Calculated properties

r²SCAN+rVV10 run on a free-standing (101) film of 8 cation layers cut from polar orthorhombic (Pca21) Hf0.5Zr0.5O2, polar axis c, Hf and Zr in alternate planes, with 3 H2O taken up on each face and 1 × (H⁺ taken off on the positive face and H⁺ added on the negative face) per 37 Å² cell (remark: not checked against measurements) finished: mean bond length in cation layer 1 (counted from the polarization's positive face) = 2.104 Å, mean bond length in cation layer 2 (counted from the polarization's positive face) = 2.167 Å, mean bond length in cation layer 3 (counted from the polarization's positive face) = 2.139 Å, mean bond length in cation layer 4 (counted from the polarization's positive face) = 2.141 Å, mean bond length in cation layer 5 (counted from the polarization's positive face) = 2.141 Å, mean bond length in cation layer 6 (counted from the polarization's positive face) = 2.140 Å
r²SCAN+rVV10 run on m-HfO2 (-111) slab in vacuum (P21/c, 2 cation layers), with 4 adsorbed H2O per face in a 44 Å² surface unit cell (remark: not checked against measurements) finished: mean bond length in cation layer 1 (counted from the surface, mean of both faces) = 2.132 Å
r²SCAN+rVV10 run on freestanding ZrO2 membrane with (011) faces and 12 cation layers, derived from the antipolar orthorhombic Pbca polymorph, orientation given in the axes of a 10.1 × 5.3 × 5.1 Å cell, both faces clean (remark: not checked against measurements) finished: mean bond length in cation layer 1 (counted from the surface, mean of both faces) = 2.048 Å, mean bond length in cation layer 2 (counted from the surface, mean of both faces) = 2.146 Å, mean bond length in cation layer 3 (counted from the surface, mean of both faces) = 2.155 Å, mean bond length in cation layer 4 (counted from the surface, mean of both faces) = 2.152 Å, mean bond length in cation layer 5 (counted from the surface, mean of both faces) = 2.151 Å, mean bond length in cation layer 6 (counted from the surface, mean of both faces) = 2.151 Å
r²SCAN+rVV10 run on suspended 8-cation-layer-thick TiO2 membrane cut parallel to the (100) plane of anatase (I41/amd), 2×1 slab model with a 72 Å² cross section, 10 H2O added to each of its two faces (remark: not checked against measurements) finished: mean bond length in cation layer 1 (counted from the surface, mean of both faces) = 1.937 Å, mean bond length in cation layer 2 (counted from the surface, mean of both faces) = 1.947 Å, mean bond length in cation layer 3 (counted from the surface, mean of both faces) = 1.943 Å, mean bond length in cation layer 4 (counted from the surface, mean of both faces) = 1.945 Å